Calculated properties

1. magnesium boron nitride (P4/mmm), substitutional C on the B site (C_{B}), substituted fraction x = 1/8: r2SCAN lattice parameter a 3.107 Å, cell parameter along the c axis 7.794 Å, mean dopant-site bond length (CN = 2) 1.231 Å, relative change in mean atomic volume 0.781 %
2. InGa5P3As3 (P3m1): r2SCAN lattice parameter a 3.964 Å, cell parameter along the c axis 19.72 Å
3. Ba2TiO4 (P21/c): PBEsol lattice parameter a 6.102 Å, cell length b 7.614 Å, cell parameter along the c axis 11.74 Å, β (conventional cell) 117.3 °
4. Y-Pt-Cu compound Y3Pt8Cu (Cm): PBEsol lattice parameter a 9.212 Å, cell length b 5.318 Å, cell parameter along the c axis 9.218 Å
5. hexagonal BTO, substitutional P on the O site (P_{O}) (site 1 of 2), substituted fraction x = 1/18: r2SCAN lattice parameter a 5.769 Å, cell parameter along the c axis 14.31 Å, mean dopant-site bond length (CN = 2) 2.521 Å, relative change in mean atomic volume 4.155 %
6. TlSe-type InGaTe2: r2SCAN lattice parameter a 8.540 Å, cell parameter along the c axis 6.785 Å
7. vanadium gallium carbide (V2GaC) (P6_3/mmc), substitutional S on the C site (S_{C}), substituted fraction x = 1/8: r2SCAN lattice parameter a 2.962 Å, cell parameter along the c axis 12.76 Å, mean dopant-site bond length (CN = 6) 2.163 Å, relative change in mean atomic volume 2.898 %
8. titanium monosilicide (C2/c): r2SCAN lattice parameter a 3.509 Å, cell length b 9.357 Å, cell parameter along the c axis 3.594 Å, ρ_calc 4.275 g/cm³, avg. NN distance r_NN 2.464 Å, average bond length from Ti to its 7 closest atoms 2.624 Å; vs experiment: TiSi (Pnma): density = 4.21 g/cm³ (X-ray)
9. C54-TiSi2, K substituting for Ti, 25% K: r2SCAN lattice parameter a 4.792 Å, cell length b 9.598 Å, cell parameter along the c axis 8.883 Å, mean dopant-site bond length (CN = 10) 3.231 Å, relative change in mean atomic volume 21.79 %
10. Sr2Bi2O2S3 (C2/m): r2SCAN lattice parameter a 13.14 Å, cell length b 3.982 Å, cell parameter along the c axis 9.512 Å
11. ruthenium monosulfide, 2D sheet: r2SCAN lattice parameter a 3.860 Å, z_max − z_min of the atomic positions 2.473 Å
12. Ga2SiTe (I-42d), substitutional As on the Si site (As_{Si}), substituted fraction x = 1/8: r2SCAN lattice parameter a 5.950 Å, cell parameter along the c axis 11.73 Å, mean dopant-site bond length (CN = 4) 2.478 Å, relative change in mean atomic volume 0.576 %
13. Nb-Ru-Ni compound NbRu2Ni (P4/mmm), substitutional Zr on the Nb site (Zr_{Nb}), substituted fraction x = 1/8: r2SCAN lattice parameter a 3.840 Å, cell parameter along the c axis 3.740 Å, mean dopant-site bond length (CN = 12) 2.732 Å, relative change in mean atomic volume 0.695 %
14. NbW3Se6Te2 (P3m1), substitutional Sb on the Te site (Sb_{Te}) (site 1 of 2), substituted fraction x = 1/8: r²SCAN+rVV10 lattice parameter a 3.397 Å, cell parameter along the c axis 26.60 Å, mean dopant-site bond length (CN = 3) 2.760 Å, relative change in mean atomic volume 0.027 %
15. Bi4Se4TeS (C2/m): r²SCAN+rVV10 lattice parameter a 19.86 Å, cell length b 4.170 Å, cell parameter along the c axis 7.208 Å, ρ_calc 7.354 g/cm³, avg. NN distance r_NN 2.900 Å, β (conventional cell) 97.09 °
16. MgCd4SeTe4 (Cm), As substituting for Te (site 3 of 4), 1 in 12: r2SCAN lattice parameter a 7.880 Å, cell length b 4.553 Å, cell parameter along the c axis 18.64 Å, mean dopant-site bond length (CN = 4) 2.565 Å, relative change in mean atomic volume -1.522 %
17. nickel copper germanide (Ni5CuGe2) (Pbam): r2SCAN lattice parameter a 5.002 Å, cell length b 9.991 Å, cell parameter along the c axis 3.585 Å
18. Ti-Pt-Ga compound TiPt2Ga (Pmmn), substitutional Ge on the Ga site (Ge_{Ga}), substituted fraction x = 1/8: r2SCAN lattice parameter a 4.621 Å, cell length b 5.495 Å, cell parameter along the c axis 4.740 Å, mean dopant-site bond length (CN = 12) 2.791 Å, relative change in mean atomic volume 0.227 %
19. hafnium telluride (Hf5Te4) (I4/m), substitutional Cl on the Te site (Cl_{Te}), substituted fraction x = 1/12: r2SCAN lattice parameter a 10.73 Å, cell parameter along the c axis 3.731 Å, mean dopant-site bond length (CN = 6) 2.806 Å, relative change in mean atomic volume -1.465 %
20. Cu3Au-type NbIr3, substitutional Mg on the Ir site (Mg_{Ir}), substituted fraction x = 1/24: r2SCAN lattice parameter a 3.906 Å, mean dopant-site bond length (CN = 12) 2.792 Å, relative change in mean atomic volume 0.492 %
21. Sc6FeZn5 (C2/m), Lu substituting for Sc (next to 1 Fe, 6 Sc and 7 Zn), 1 in 12: r2SCAN lattice parameter a 8.140 Å, cell length b 13.91 Å, cell parameter along the c axis 4.650 Å, mean dopant-site bond length (CN = 14) 3.089 Å, relative change in mean atomic volume 1.029 %
22. Hf2ZrC2N (P-3m1): r2SCAN lattice parameter a 3.273 Å, cell parameter along the c axis 8.031 Å, ρ_calc 10.84 g/cm³, avg. NN distance r_NN 2.287 Å, shortest interatomic distance 2.258 Å
23. V-W-Cr compound V4W3Cr (P4/mmm): r2SCAN lattice parameter a 3.031 Å, cell parameter along the c axis 12.11 Å
24. stannite Cu2ZnSiTe4 (I-42m), substitutional vanadium on the Si site, substituted fraction x = 1/4: r2SCAN lattice parameter a 5.974 Å, cell parameter along the c axis 11.98 Å, mean dopant-site bond length (CN = 4) 2.620 Å, relative change in mean atomic volume 0.561 %